DFT results

According to LDA, Sn2Mg4SiGeN8 (space group P1, #1) (remark: doubtful: it includes the strain energy of another functional's geometry) has an energy of mixing from Mg2SnGeN4 and Mg2SnSiN4 in the Pc structure of 1.960 meV/atom.